Calculated properties

* SrCaN (R-3m): vdW-DF-cx volume 26 Å^3/atom
* CaScNiGa$_{3}$ (I$\bar{4}$m2): r2SCAN modulus of rigidity (G) 30 GPa, elastic modulus 79 GPa
* Mg$_{9}$Te$_{2}$Se$_{5}$S$_{2}$ (Pmn2$_{1}$): r2SCAN net spin moment 0.0 μ_B/atom
* Zr$_{2}$Au$_{3}$Al$_{4}$ (Cmce): r2SCAN ΔH$_{f}$ -0.6 eV atom⁻¹